Computed values

Formula	Space group	Case	Functional	Remark	Energy of cleavage [J m-2]
ZrSeTe	P3m1, No. 156	2D slab, 5 ML	PBE+D3(BJ)	-	0.51
skippenite (Bi$_2$Se$_2$Te)	R$\bar{3}$m, No. 166	2D slab, 3 ML	PET-OMAD-S+D3(BJ) (machine-learned potential)	-	0.68
δ-GaSe	P63mc	sheet, 2 layers	r2SCAN+D3(BJ)	-	0.26
ZrSnS2Se2	Pm	sheet, 1 layer	PBE+D3(BJ)	-	0.36
2H-VS$_2$	P6$_3$/mmc, No. 194	2D slab, 1L	PBE+D3(BJ)	-	0.55
CuScAsCl	R3m	sheet, 3 layers	optB88-vdW	-	0.40
Hf3Se5S	P31m	sheet, 2 layers	MACE-MPA-0+D3(BJ) (machine-learned potential)	-	0.47
PdTaNbS6	Cm	sheet, 1 layer	PBE+D3(BJ)	-	0.52
WSTe	R3m	sheet, 1 layer	r2SCAN+D3(BJ)-ATM	-	0.40
α-Sb$_2$Te$_3$	-	2D slab, 2 ML	r2SCAN+D4	-	0.26
ordered SnS$_{0.5}$Se$_{1.5}$	Pm, No. 6	2D slab, 2 ML	PBE+D3(BJ)	-	0.36
ordered Zn$_{0.25}$Cd$_{0.75}$Se	I$\bar{4}$2m, No. 121	2D slab, 1L	PBE+D3(BJ)	-	0.47
BiAsSeTe$_2$	R3m, No. 160	2D slab, 1L	PBE+D3(BJ)	-	0.47
PtHfS$_4$	P2/m, No. 10	2D slab, 1L	PBE+D3(BJ)	doubtful: the cell's symmetry or starting geometry may have kept it from a lower structure	0.45
1T-PtSe2	P-3m1	sheet, 3 layers	LDA	-	0.43
ZrSeS$_2$	Pm, No. 6	2D slab, 1L	r2SCAN+D3(BJ)	-	0.34
WSeTe	P$\bar{3}$m1, No. 164	2D slab, 3 ML	PBE+D3(BJ)	-	0.68
VHfSe$_2$Te$_2$	Pm, No. 6	2D slab, 2 ML	PBE+D3(BJ)	-	0.55
CdI2-type FeBr$_2$	-	2D slab, 3 ML	LDA	-	0.22
W2MoS3Se3	Cm	sheet, 2 layers	PBE+D3(BJ)	-	0.59
2H-WSSe	P6$_3$mc, No. 186	2D slab, 2 ML	LDA	-	0.25
tetradymite-type Sb$_2$SeTe$_2$	-	2D slab, 3 ML	PET-OMAD-S+D3(BJ) (machine-learned potential)	-	0.73
InGaSeTe	P3m1	sheet, 2 layers	PBE+D3(BJ)	-	0.29
CdGeCl$_6$	R3, No. 146	2D slab, 1L	PBE+D3(BJ)	-	0.17